crystal  symmetry  system  theory  remark  result
CaCdZn2S4  Amm2  uniaxial strain ε = +0.75% along [100]  DFT-r2SCAN  -  strain energy 0.256 meV/atom; uniaxial stress (+ tensile, − compressive) 0.459 GPa
Nb4InC2P  P-6m2  -  DFT-r2SCAN  -  mass per unit volume 7.595 g/cc; average nearest-neighbor distance ⟨d_NN⟩ 2.350 Å; unit-cell edge length a 3.249 Å; c-axis length 12.95 Å; ⟨d_NN⟩ (In site, 6-fold coordination) 3.049 Å
LaSrSb2As2  Amm2  -  DFT-r2SCAN  doubtful  average DOS within approximately ±0.2 eV of the Fermi level 0.275 states/eV per atom
hexabromodisilane  R-3  pressurized to 1 GPa  r²SCANh  -  theoretical E_g 5.31 eV
RbTl3In4Se4  Cm  -  DFT-HSE06  doubtful: the cell and its end members may not have kept one structure  mixing enthalpy with respect to Cmcm RbInSe and Cmcm TlInSe -5.176 meV/atom
Ge9C  R3m  uniaxial strain ε = +0.8% along [0001]  DFT-HSE06  -  average DOS within approximately ±0.2 eV of the Fermi level 0.052 states/eV per atom; strain energy 0.736 meV/atom; uniaxial stress (+ tensile, − compressive) 1.412 GPa
WZnAl2  I-4m2  -  DFT-HSE06  without LO-TO splitting  highest Γ-point phonon frequency 359 cm-1
KNa2TlBrCl3  Pm  (001) biaxial strain, ε = -3%  DFT-HSE06  -  lowest ω_opt(Γ) (< 0 if imaginary) 46.25 cm-1
CaMg3Se4  Cm  uniaxial strain ε = -2.4% along [010]  DFT-r2SCAN  -  total (electronic + ionic) dielectric constant 6.8
Ni3Pd  Pm-3m  lattice parameters set to Ni3Fe values  AM05+SOC  -  average DOS within approximately ±0.2 eV of the Fermi level 1.603 states/eV per atom; max. atomic spin moment m_s 0.682 μ_B; maximum absolute m_orb over all atomic sites 0.050 μ_B
Hf2Nb2CN3  Pmmm  -  DFT-r2SCAN  -  heat of formation -1.41 eV per atom
ordered Mg0.6Zn0.3Cd0.1  Cm  -  DFT-r2SCAN  -  mean interatomic distance between zinc and its 10 nearest neighbouring atoms 2.861 Å; mean interatomic distance between cadmium and its 10 nearest neighbouring atoms 2.934 Å
NaMgVO4  Cmcm  -  PET-OMAD-S (machine-learned potential)  -  polycrystalline shear modulus in the Voigt-Reuss-Hill approximation 46.13 GPa; VRH Young's modulus 118.2 GPa; Hill-averaged Poisson ratio 0.281; longitudinal sound velocity v_l (polycrystalline) 6.839 km s⁻¹; polycrystalline shear wave velocity 3.776 km s⁻¹; θ_D from elastic constants 548.8 K
ordered LiMg0.5Zn0.5H3  R3  pressurized to 12 GPa  DFT-HSE06  -  theoretical minimum direct band gap 4.689 eV
TaRhNi4  F-43m  (001) biaxial strain, ε = -0.75%  r²SCAN+rVV10  -  average DOS within approximately ±0.2 eV of the Fermi level 1.006 states/eV per atom; strain energy 1.900 meV/atom; mean in-plane normal stress in the tension-positive convention -3.573 GPa
Sr2Sn3O8  C2/m  -  MACE-MPA-0 (machine-learned potential)  -  bulk modulus K 100 GPa